DFT results

| formula | space group | theory | result |
|---|---|---|---|
| MnNb4S8 | P6_3/mmc | r2SCAN | elastic stiffness constant C11 195 GPa; elastic stiffness constant C12 58.6 GPa; elastic stiffness constant C13 19.2 GPa; elastic stiffness constant C33 82.6 GPa; elastic stiffness constant C44 33.1 GPa |
| AgAu7Ba2 | P-4m2 | r2SCAN | ω_p 3.69 eV; square root of the mean-square Fermi velocity 7.43 ×10⁵ m/s; ρλ 28.3 ×10⁻¹⁶ Ω m²; lowest plasma frequency ω_p 2.69 eV; maximum plasma frequency 4.10 eV; ρ_0λ along the best axis 23.6 ×10⁻¹⁶ Ω m² |